Simulation summary

Formula  Method  Remark  Migration barrier of the Mg_Al–V_Al complex in the [001] direction [eV]  Migration barrier of the Mg_Al–V_Al complex in the [1-20] direction [eV]  Em of the Mg interstitial/interstitialcy along [001] [eV]  Em of the Mg interstitial/interstitialcy along [1-20] [eV]
Mg grain-boundary diffusion in fcc Al along the Σ5 (210)[001] symmetric tilt boundary  GGA-PBEsol  the same calculation in r2SCAN missed its lab check  0.86  1.03  1.07  1.20